DFT results

crystal; system; theory; remark; total electron-impact ionization cross section Q_ion(10 eV) [Å²]; total electron-impact ionization cross section Q_ion(12 eV) [Å²]; total electron-impact ionization cross section Q_ion(15 eV) [Å²]; total electron-impact ionization cross section Q_ion(20 eV) [Å²]; total electron-impact ionization cross section Q_ion(30 eV) [Å²]; total electron-impact ionization cross section Q_ion(50 eV) [Å²]
gaseous MoBr2(CO)2; name: dibromodicarbonylmolybdenum; binary-encounter-Bethe (BEB) theory on Hartree-Fock orbitals with an ωB97M-V threshold; "not checked against measurements; Hartree-Fock's electronic state may differ from DFT's"; 0.129; 0.741; 2.97; 6.52; 11.7; 15.8